With r²SCAN on r²SCAN+rVV10 geometries, we obtain for a surface N atom (bonded to 2 Si, and to Al of the adsorbate; 1.5 Å below the adsorbate-free surface's top heavy atom) beside the adsorbed product of the step N-AlMeCl* + NH3 → N-AlCl(NH2)* + CH4 (earlier: AlMe2Cl monomer binds at N-H and loses Me as CH4) on β-Si₃N₄(0001) termination carrying 6.0 NH₂ + 6.0 NH per nm² (coverage 0.67 per nm²) (remark: the product may have lower forms) a ground-state q_Bader(N) of -2.32 e and a final-state Bader charge of N, including the core-hole charge of -1.72 e.